Calculated properties

Within r²SCAN+rVV10, mullite-type Bi2Ga4O9 is found to have a density of 7.24 g/cm^3, an energy above the convex hull of competing phases of -17 meV per atom and a cohesive energy of 4.75 eV atom⁻¹.
Within DFT (r2SCAN), C15b ZrNi5 is found to have a density of 8.70 g/cm^3, an energy above the convex hull of competing phases of 0 meV per atom, a cohesive energy of 5.11 eV atom⁻¹ and a density of states at the Fermi energy of 0.67 per eV per atom.
La2Pt8B in Amm2 was studied in DFT (r2SCAN), where its net magnetic moment μ equals 0.00 μ_B/atom.
Within DFT (r2SCAN), triclinic Li2BiS3 in P-1 is found to have a mean atomic volume of 21.8 Å3/atom.
Within DFT (r2SCAN), tetragonal Ni6AlSn in P4/mmm is found to have a mean atomic volume of 11.8 Å3/atom.
trigonal SnBi4Po7 in P-3m1 was studied in r²SCAN+rVV10, where its density equals 9.22 g/cm^3, its energy above the convex hull of competing phases equals 4 meV per atom and its cohesive energy equals 2.72 eV atom⁻¹.
tetragonal FeCo8 in I4/mmm (j: 0.62, double counting: fixed, bands: pbesol, kelvin: 600) was studied in PBEsol+DMFT at 600 K with J = 0.62 eV and a fixed double counting, paramagnetic, where its paramagnetic DMFT band gap equals 0.0 eV, its DMFT mass enhancement equals 1.90, its Sommerfeld coefficient γ per formula unit from DMFT equals 90.0 mJ/(mol K²), its DMFT long-time local moment along one axis in the paramagnetic state, maximum over sites equals 1.20 Bohr magnetons and its largest equal-time local moment ⟨m_z²⟩^(1/2) from dynamical mean-field theory (DMFT) equals 2.10 Bohr magnetons.
Hg2SnSiP4 in I-4 was studied in DFT (r2SCAN), where its theoretical E_gap equals 0.78 eV.
rhombohedral Bi2GeS4(0001) surface in R-3m was studied in r²SCAN+rVV10, where its surface formation energy equals 0.14 J/m².
Within hybrid DFT (HSE06), triclinic CaGd4O7 in P-1 is found to have a theoretical smallest direct band-gap energy Eg,dir of 5.33 eV.
Within DFT (r2SCAN), orthorhombic Li2InO2F in Pmmn is found to have a density of 4.87 g/cm^3, an energy above the convex hull of competing phases of 32 meV per atom and a cohesive energy of 4.33 eV atom⁻¹.
Within AFQMC on the volume (with the RPA's size correction), NaYMo2O8 in I-4 is found to have a bulk modulus K calculated with AFQMC of 96.6 GPa, an equilibrium volume V0 from auxiliary-field QMC of 12.56 Å3/atom and an AFQMC volume correction of -0.3 %.
barite-type CaSO4 in Pnma was studied in the RPA on formation and cohesion (on r²SCAN's orbitals), where its RPA atomization energy per atom equals 4.69 eV atom⁻¹ and its formation energy in the random phase approximation equals -2.34 eV atom⁻¹. Experiment gives CaSO4 (Cmcm) a cohesive energy of 2887.8 kJ/mol (298.15 K, enthalpy of atomisation at 298 K). Experiment gives CaSO4 (anhydrite, Cmcm) a formation enthalpy of -1434.5 kJ/mol (298 K).
tetragonal AgGa3As2Se2 in P-4m2 was studied in DFT (r2SCAN), where its B0 equals 64 GPa.
trigonal Cs2ZrF6 (caesium hexafluorozirconate) in P-3m1 was studied in the RPA on formation and cohesion (on r²SCAN's orbitals) (remark: from hcp Zr), where its formation energy in the random phase approximation equals -3.60 eV atom⁻¹.
MgB3O3(OH)5·5H2O in P-1 was studied in r²SCAN+rVV10, where its mean atomic volume equals 7.5 Å3/atom.
Within r²SCAN+DMFT at 600 K, monoclinic Ca2TaMoO6 in P2_1/c (double counting: following, kelvin: 600) is found to have a magnetic-ion character at the poorer band edge in DMFT, set to 0 if gapless or if a wide band determines the gap of 69 %.
Within DFT (r2SCAN), cubic Nd3Cu3Bi4 in I-43d (remark: 4f moments left out) is found to have a net magnetic moment μ of 0.00 μ_B/atom.
Within DFT (r2SCAN), monoclinic Pt2V8O15(112) surface in C2/c (remark: perhaps lowered by a distortion) is found to have a surface formation energy of 1.05 J/m².
tetragonal YMn2Ge2 in I4/mmm was studied in DFT (r2SCAN), where its mean atomic volume equals 18.1 Å3/atom.
Within DFT (r2SCAN), tetragonal Fe2Pt(101) surface in I4/mmm is found to have a surface formation energy of 1.96 J/m².
Nb4O5 in P42/nmc was studied in DFT (PBEsol), where its modulus of rigidity equals 119 GPa and its Young's modulus equals 308 GPa.
Within hybrid DFT (HSE06), cubic RbNa2P in Fm-3m is found to have a theoretical smallest direct band-gap energy Eg,dir of 1.70 eV.
rhombohedral Sn3Se4 in R-3m was studied in optB86b-vdW, where its energy cost of exfoliation per unit area (ΔE_exf) equals 26.0 meV Å⁻², its depth of the highest occupied state below the vacuum level in an isolated layer equals 5.33 eV, its net sheet magnetisation of a free-standing layer equals 0 μB per nm², its theoretical ΔEg (free-standing 1L − bulk) equals 0.00 eV and its vacuum level offset ΔE_vac between the two sides of an isolated layer equals 0.00 eV.
Within DFT (r2SCAN), PdGa2 in Fm-3m is found to have a density of 7.87 g/cm^3, an energy above the convex hull of competing phases of 20 meV per atom, a cohesive energy of 3.70 eV atom⁻¹ and a density of states at the Fermi energy of 0.35 per eV per atom.
Within DFT (r2SCAN), tetragonal MnGaGe in P4/nmm is found to have a highest magnetic moment on any atom of 3.43 Bohr magnetons, a net magnetization of 0.00 T, an abs((N_↑ − N_↓)/(N_↑ + N_↓)) at EF of 0.00 % and a ferromagnetic stabilization energy relative to the lowest competing magnetic order of -19.5 meV per magnetic atom. When it is measured, the ordered moment is 1.66 μB (Cu2Sb type, for Mn, M(I) site) and the saturation magnetisation is 0.417 T (293 K).
hexagonal ScCuSi(20-21) surface in P-62m was studied in DFT (r2SCAN), where its work function equals 4.05 eV.
Gd3TcO7 in Cmcm was studied in DFT (r2SCAN), where its theoretical E_gap equals 0.38 eV.
Within DFT (r2SCAN), orthorhombic Sc2CdN in Cmcm is found to have a density of 5.44 g/cm^3, a cohesive energy of 4.69 eV atom⁻¹ and a density of states at the Fermi energy of 0.50 per eV per atom.
Within DFT (r2SCAN), monoclinic LiP (lithium monophosphide) in P2_1/c is found to have a formation energy per atom of -0.61 eV atom⁻¹.
Within DFT (r2SCAN), Mg3Rh3Bi in R-3m is found to have a first-stage gravimetric magnesium release capacity of 1.5 %.
Within DFT (PBEsol), orthorhombic V5Ge4 in Pnma (remark: the magnetic order is undecided) is found to have a highest magnetic moment on any atom of 0.27 Bohr magnetons, a net magnetization of 0.05 T, an abs((N_↑ − N_↓)/(N_↑ + N_↓)) at EF of 22 % and a ferromagnetic stabilization energy relative to the lowest competing magnetic order of 1 meV per magnetic atom.